Si dangling bond (backed by two C and one N) with added NH2 near the interface of nitrided SiO2 on 4H-SiC(11-20), distance 0.7 Å from interface 2 into 4H-SiC | HISS (remark: one site in one model; the site was built around H, so may be tight; a lower structure may be missing; its depth differs with its charge; not checked against measurements) | NH2 binding energy (positive = bound) vs. the free radical, charge state 0 before and after: 4.37 eV | binding energy (positive if bound) relative to a free NH2 radical (Fermi level at the VBM of 4H-SiC): 2.71 eV | binding energy (positive if bound) relative to a free NH2 radical (Fermi level at mid-gap of 4H-SiC): 4.37 eV | binding energy (positive if bound) relative to a free NH2 radical (Fermi level at the CBM of 4H-SiC): 3.93 eV